Calculations on the reaction O-H* + WCl5 → O-WCl4* + HCl at a full inhibitor layer of acetic acid (bound by AcOH + OH* → C2H3O2* + H2O; 3.4 per nm²), less one molecule per cell, on a-SiO2 with a surface OH coverage of 4.1 per nm² (1.45 nm² cell, gas at 10 Pa) with transition-state theory on rev-vdW-DF2//r2SCAN+rVV10 (remark: not checked against measurements; an unconfirmed saddle; one patch of a glass that a learned potential made; the slab has a lower form; with estimated vibrations) yield an Arrhenius activation energy at 400 °C, relative to the adsorbed state of 1.29 eV, a common logarithm of the forward reaction rate coefficient (per second, from the adsorbed state) at 400 °C of 3.6 and a lg of the reactive collision probability at the surface at 400 °C of -6.2. With transition-state theory on r2SCAN+rVV10, we obtain for the reaction [C5H6O2]H* + Ti(NMe2)4 → [C5H6O2]Ti(NMe2)3* + HNMe2 (Ti(NMe2)4 = tetrakis(dimethylamido)titanium) at a full inhibitor layer of acetylacetone (enol) (bound by Hacac → C5H7O2* + ½ H2; 2.5 per nm²) on bare Ru(0001) surface (1.57 nm² cell, gas at 10 Pa) (remark: not checked against measurements; with estimated vibrations) an Arrhenius activation energy at 250 °C, relative to the adsorbed state of 0.38 eV, a log10 of the prefactor of the reaction from the adsorbed state in s⁻¹ at 250 °C of 8.1, a common logarithm of the forward reaction rate coefficient (per second, from the adsorbed state) at 250 °C of 4.4, a log kb (base 10, backward reaction, s⁻¹) at 250 °C of 8.5 and a lg of the reactive collision probability at the surface at 250 °C of -6.6. With transition-state theory on rev-vdW-DF2//r2SCAN+rVV10, we obtain for the reaction Mo(NtBu)2(NMe2)2 → Mo(NtBu)2(NMe2)* + NMe2* (Mo(NtBu)2(NMe2)2 = bis(tert-butylimido)bis(dimethylamido)molybdenum) at a full inhibitor layer of butanethiol (bound by BuSH → C4H9* + S* + ½ H2; 2.7 per nm²), less one molecule per cell, on bare W(110) (1.48 nm² cell, gas at 10 Pa) (remark: not checked against measurements; with estimated vibrations) an Arrhenius activation energy at 250 °C, relative to the adsorbed state of 0.51 eV, a common logarithm of the forward reaction rate coefficient (per second, from the adsorbed state) at 250 °C of 4.3, a log kb (base 10, backward reaction, s⁻¹) at 250 °C of 11.5 and a log10 of the forward rate per site in s⁻¹ at 250 °C, ignoring the reverse reaction of -3.7. With transition-state theory on r2SCAN+rVV10, we obtain for the reaction OH* + iPrOH → OiPr* + H2O (iPrOH = isopropanol) on a-Al2O3 with a surface OH coverage of 7.2 per nm² (1.11 nm² cell, gas at 10 Pa) (remark: this method missed its lab check on sticking probabilities; one patch of a glass that a learned potential made; the slab has a lower form) an Arrhenius activation energy at 250 °C, relative to the adsorbed state of 0.89 eV, a log10 of the prefactor of the reaction from the adsorbed state in s⁻¹ at 250 °C of 12.2, a common logarithm of the forward reaction rate coefficient (per second, from the adsorbed state) at 250 °C of 3.6, a log kb (base 10, backward reaction, s⁻¹) at 250 °C of 8.4 and a lg of the reactive collision probability at the surface at 250 °C of -2.9. Calculations on the reaction MoCl5 → MoCl4* + Cl* at a full inhibitor layer of trimethoxy(propyl)silane (bound by Si(nPr)(OMe)3 → SiC6H15O3* + ½ H2; 1.8 per nm²) on bare Pt(111) surface (1.67 nm² cell, gas at 10 Pa) with transition-state theory on rev-vdW-DF2//r2SCAN+rVV10 (remark: not checked against measurements; from a constrained structure, not a true saddle; its electronic state is in doubt; the adsorbed precursor is ionized, so this holds only at about one per cell; the inhibitors move aside, over an unknown barrier; the rate leaves out the wait in a deeper state, so may be far too fast; the top may be a constrained point on the way into the layer; with estimated vibrations) yield an Arrhenius activation energy at 400 °C, relative to the adsorbed state of 0.45 eV, a common logarithm of the forward reaction rate coefficient (per second, from the adsorbed state) at 400 °C of 8.8 and a log10 of the forward rate per site in s⁻¹ at 400 °C, ignoring the reverse reaction of 3.3. Calculations on the reaction O-H* + Ru(EtCp)2 → O-Ru(EtCp)* + EtCpH (Ru(EtCp)2 = bis(ethylcyclopentadienyl)ruthenium) at a full inhibitor layer of 3-hexyne (bound by hexyne + H* → C6H11*; 3.0 per nm²) on hydroxylated monoclinic ZrO2(-111), with 4.5 bridging OH per nm² (1.33 nm² cell, gas at 10 Pa) with transition-state theory on HSE06-D3(BJ)//r2SCAN+rVV10 (remark: not checked against measurements; from a constrained structure, not a true saddle; with estimated vibrations) yield an Arrhenius activation energy at 250 °C, relative to the adsorbed state of 5.81 eV, a common logarithm of the forward reaction rate coefficient (per second, from the adsorbed state) at 250 °C of -43.5 and a lg of the reactive collision probability at the surface at 250 °C of -56.2. Calculations on the reaction MoCl5 → MoCl4* + Cl* at a full inhibitor layer of butylphosphonic acid (bound by BuPO3H2 → PC4H10O3* + ½ H2; 5.6 per nm²) on clean TiN(100) surface (1.78 nm² cell, gas at 10 Pa) with transition-state theory on rev-vdW-DF2//r2SCAN+rVV10 (remark: not checked against measurements; a surface atom is drawn up, over an unknown barrier; from a constrained structure, not a true saddle; the adsorbed precursor is ionized, so this holds only at about one per cell; with estimated vibrations) yield an Arrhenius activation energy at 400 °C, relative to the adsorbed state of 6.28 eV and a common logarithm of the forward reaction rate coefficient (per second, from the adsorbed state) at 400 °C of -36.3. Calculations on the reaction MoCl5 → MoCl4* + Cl* at a full inhibitor layer of butanethiol (bound by BuSH → C4H9S* + ½ H2; 5.9 per nm²) on bare Mo(110) (1.54 nm² cell, gas at 10 Pa) with transition-state theory on rev-vdW-DF2//r2SCAN+rVV10 (remark: not checked against measurements; each molecule is taken to wait as the bound ion; from a constrained structure, not a true saddle; the adsorbed precursor is ionized, so this holds only at about one per cell; the inhibitors move aside, over an unknown barrier; the top may be a constrained point on the way into the layer; with estimated vibrations) yield an Arrhenius activation energy at 400 °C, relative to the adsorbed state of 2.13 eV, a common logarithm of the forward reaction rate coefficient (per second, from the adsorbed state) at 400 °C of -3.6 and a log10 of the forward rate per site in s⁻¹ at 400 °C, ignoring the reverse reaction of -7.5.